| crystal | space group | theory | remark | top zone-centre optical mode [cm⁻¹] |
|---|---|---|---|---|
| WVZrSnS8 | P-1, #2 | SevenNet-l3i5 (machine-learned potential) | without LO-TO splitting | 322 |